Compound; Space group; System; Method; Remark; Result
orthorhombic Fe-Co-Ga compound FeCo2Ga; Cmmm, #65; (001) biaxial strain, ε = +3%; GGA-PBEsol; -; "lattice constant a 5.784 Å; lattice constant b 11.66 Å; lattice constant c 2.770 Å; density 8.657 g/cm³; mean distance to the nearest neighbour 2.453 Å; shortest distance from Fe to its first shell of neighbours 2.438 Å"
tetragonal nickel selenide (NiSe); P42/mmc, #131; uniaxial strain ε = +1.5% along [001]; PET-OMat-S (machine-learned potential); without LO-TO splitting; highest zone-center phonon 299 cm-1
orthorhombic Zr2TiVSi4 (zirconium titanium vanadium silicide); Pmmm, #47; at 5 GPa; GGA-PBE; -; volume 15.4 Å³/atom
cubic Li-Ca-Ag-Al compound LiCaAgAl; F-43m, #216; at 5 GPa; GGA-PBE; -; calculated band gap 0.00 eV